Ti11O18 (P1), (0 1 0) surface; DFT (r2SCAN); ΔE_H* (r2SCAN) -0.778 eV
Ti4BeN2 (Cmcm), (130) surface; DFT-PBEsol; E_vac − E_F 3.88 eV
Sc2PtSi (P21/m); DFT (r2SCAN); density 6.93 g/cm^3; cohesive energy E_c 5.70 eV/atom; N(E_F) 0.176 per eV per atom
RhGeTe (Pbca); DFT (r2SCAN); magnetic moment per atom 0.00 μ_B/atom
TaNbN (P4/nmm); DFT (r2SCAN); heat of formation -0.87 eV/atom
HfNb3C4 (Pm-3m); DFT (LDA); bulk modulus 316 GPa
RbTlSe3 (P21/c), (1 1 0) surface; DFT (r2SCAN); surface formation energy 0.09 J m-2
CuNiPdO4 (Imma); r²SCANh; computed bandgap energy 0.75 eV